gallium monoarsenide (F-43m), oxygen on the arsenic sublattice at the As core of a vacancy-type Frank partial, partial with b = 1/3⟨111⟩ bounding a (111) stacking fault, ξ ∥ ⟨110⟩, lowest-energy core of those found, 1 defect per 16.0 Å of line length; r2SCAN; nearest-neighbor distance of O at the dislocation core, charge state +1 1.92 Å; Löwdin charge on O at the dislocation core in charge state +1 -0.68 e; lowest-energy site to core center distance (q = +1) 1.9 Å; excess Voronoi cell volume in the defect-free core at its preferred segregation site (charge state +1) 0.8 %